Computed values

Task: estimate the PBEsol on HSE06 geometries result for Ti on Zr's site next to a vacancy of O in monoclinic ZrO2 (space group P21/c) (charge 0, spin 1, on the O site with 3 Zr at a mean 2.09 Å, about C1 symmetry, nucleus: Zr with 6 O at 2.03 to 2.26 Å, 3.39 Å from the atom with the most spin) (remark: not checked against measurements).
Answer: e²qQ/h (⁹¹Zr) -47.2 MHz

Task: estimate the DD-PBE0 on HSE06 geometries result for the complex formed by hafnium-site strontium and a missing oxygen atom in HfZrO₄ (space group Pc) (polar orthorhombic phase, Hf and Zr in alternate (001) planes, charge +1, spin 1/2, on the O site with 2 Hf and 1 Zr at a mean 2.11 Å, about C1 symmetry, nucleus: Zr with 7 O at 2.07 to 2.26 Å, 2.07 Å from the atom with the most spin) (remark: this charge is never the stable one).
Answer: e²qQ/h (⁹¹Zr) -26.4 MHz and local spin population from Voronoi analysis -0.006 electrons

Task: estimate the PBEsol on HSE06 geometries result for Al on Si's site next to P on Si's site in ZrSiO4 (space group I41/amd) (charge +1, spin 1/2, about Cs symmetry, nucleus: Zr with 8 O at 2.07 to 2.30 Å, 2.23 Å from the atom with the most spin).
Answer: e²qQ/h (⁹¹Zr) 11.3 MHz and local spin population from Voronoi analysis -0.009 electrons

Task: estimate the r²SCAN on HSE06 geometries result for the complex formed by silicon-site boron and silicon-site zirconium in quartz (SiO₂) (space group P3₂21) (charge 0, spin 1/2, about C1 symmetry, nucleus: Zr with 5 O at 1.91 to 2.84 Å, part of the defect, 2.06 Å from the atom with the most spin).
Answer: e²qQ/h (⁹¹Zr) 34.1 MHz and local spin population from Voronoi analysis 0.001 electrons